Calculations on GaMe3 adsorbed on dried amorphous SiO2, with strained, exposed Si and 1.4 free OH per nm² (coverage 0.69 per nm², intact) with r²SCAN+rVV10 (remark: one small patch, and a learned potential made the glass; the surface is metastable, as it has a lower form; at best metastable, as a reacted form is lower in r2SCAN+rVV10) yield a shortest bond from adsorbate Ga to surface O of 2.29 Å and a largest change in Ga-C bond length on adsorption of 0.014 Å.